DFT results

α-niobium dioxide (#88), O-site Se (SeO), 16f Wyckoff site, 3 Nb neighbours, mean distance 2.04 Å | r²SCAN | Bader charge of the Se atom in charge state 0: -0.79 e
orthorhombic molybdic oxide, O-site Se (SeO), substitutional on Wyckoff letter c (multiplicity 4), molybdenum coordination number 1, mean neighbour distance 1.67 Å | r2SCAN+rVV10 | Bader charge of the Se atom in charge state +6: 2.18 e | Bader charge of the Se atom in charge state +4: 1.23 e | Bader charge of the Se atom in charge state +2: 0.57 e | Bader charge of the Se atom in charge state 0: -0.10 e